Crystal	Space group	Theory	Result
Y5PTe5	#12	r2SCAN+rVV10	free-carrier plasma energy without interband screening 3.29 eV; minimum unscreened ħω_p over polarizations 2.90 eV; lowest plasmon energy ħω_pl 1.30 eV; spectral width of the transmission window above the plasmon 0.44 eV; solar absorptance of an opaque sample 68 %; VLT (10 nm film) 66 %
CuTe	P-3m1	r2SCAN+rVV10	plasma frequency ωp 4.68 eV; square root of the mean-square Fermi velocity 6.17 ×10⁵ m/s; ρ0λ product 14.1 ×10⁻¹⁶ Ω m²; min. plasma freq. 2.60 eV; ωp,max 5.43 eV; resistivity scaling figure of merit ρλ for the best axis 10.6 ×10⁻¹⁶ Ω m²
SrYMg2Au4	#166	DFT (r2SCAN)	incompressibility 61 GPa
Mn2Co5SnB2	P4/mbm	DFT (r2SCAN)	Mn spin moment magnitude (with SOC) 3.62 μB; Co spin moment magnitude (with SOC) 0.75 μB; total spin moment (SOC included) 10.23 μB per formula unit